crystal, space group, case, method, remark, isotropic ¹⁴N hfcc [MHz], ¹⁴N anisotropic hyperfine constant b (A∥ = a + 2b) [MHz]
beta-Si3N4, P63/m, "interstitial O, charge +1, spin 1/2, about C1 symmetry, nucleus: N with 3 Si at 1.70 to 1.75 Å, 3.29 Å from the atom with the most spin", r2SCAN on HSE06 geometries, in a test radical the isotropic part was over 25% off the all-electron value, 5.18, 1.33